trigonal Ti₂TaV₃C₄ (P3̄m1), under 4 GPa pressure
functional: DFT (PBEsol)
volume: 11.1 Å³/atom

monoclinic PbGe₃O₈ (C2/m), uniaxial [010] strain of +1.6%
functional: r2SCAN meta-GGA
computed band gap: 0.83 eV

orthorhombic Cs₂PdS₂ (Cmc2₁), under biaxial strain of -2.4% in the (100) plane
functional: evGW0@r2SCAN
computed band gap: 2.69 eV

tetragonal Re₄Fe₂PdNi₃ (P4mm)
functional: MACE-MPA-0 (machine-learned potential)
formation energy: 0.15 eV/atom

monoclinic Sc₆AsP₂Sb₃ (C2/m), under biaxial strain of -1.5% in the (010) plane
functional: SevenNet-l3i5 (machine-learned potential)
volume: 22.0 Å³/atom

trigonal Sc₂C (P3̄m1), under biaxial strain of -1.5% in the (0001) plane
functional: HSEsol
density of states within about 0.2 eV of the Fermi level: 0.516 states/eV per atom
mean Fermi velocity: 2.728 10⁵ m/s
energy relative to the unstrained cell: 6.767 meV/atom
mean in-plane stress, positive in tension: -4.301 GPa

trigonal Ta₆C (P3̄1m)
functional: HSEsol
computed band gap: 0.00 eV

cubic HfSiO₄ (F4̄3m)
functional: QSGW
computed band gap: 8.84 eV
experiment: HfSiO4 (amorphous): band gap 6.0 eV

C3H6N8 (P-1), at 3 GPa
functional: DFT-LDA
mean electron effective mass: 4.37 m_e

rhombohedral MoSbF₆ (R3̄)
functional: PBEsol+U
largest spin moment on one atom: 2.538 μB

tetragonal LaMn₂Si₂C (P4/mmm), spin-restricted
functional: LDA (VWN)
remark: doubtful: it includes the strain energy of another functional's geometry
energy relative to the ferromagnetic start: -0.68 meV per Mn atom

tetragonal BaLi₄Y₄ (I4/mmm)
functional: HSE06 hybrid DFT
volume: 31.4 Å³/atom

triclinic C₆H₄F₄Br₂As₂ (P1̄)
functional: RS-DDH
computed smallest direct gap: 4.337 eV

monoclinic B₂SbAs (Cm), ordered, space group Cm, 56% unlike pairs
functional: GW (G0W0 from HSE06)
computed band gap: 1.37 eV

Y4SnPTe2 (Imma)
functional: DFT-LDA
volume: 26.1 Å³/atom

monoclinic CuAgSbO₃ (Pc)
functional: SevenNet-0+D3(BJ) (machine-learned potential)
remark: without LO-TO splitting
highest zone-center phonon frequency: 604 cm-1

orthorhombic K₄Cu₂PSb (Amm2)
functional: PET-OMat-S (machine-learned potential)
volume: 30.2 Å³/atom

monoclinic AgZnInSe₃ (Cm)
functional: WC
remark: doubtful: it includes the strain energy of another functional's geometry
formation energy: -0.45 eV/atom

Ga3AlNP3 (R3m)
functional: PET-MAD-S 1.6 (machine-learned potential)
formation energy: -0.42 eV/atom

C14H20MnN2S10 (P-1)
functional: r2SCAN+D3(BJ)
formation energy: -0.08 eV/atom

tetragonal EuHCl (P4/nmm), uniaxial [110] strain of -1%
functional: r2SCAN meta-GGA
computed band gap: 0.47 eV

Fe14CoPb (Cmmm)
functional: r2SCAN meta-GGA
remark: doubtful: it includes the strain energy of another functional's geometry
formation energy: 0.12 eV/atom

Hf6GeAs2 (P-6)
functional: PET-MAD-S 1.6 (machine-learned potential)
energy relative to the P-62m order with 50% unlike pairs: 0.222 meV/atom

cubic Cu₂CoSn (F4̄3m)
functional: BEEF-vdW
volume: 14.0 Å³/atom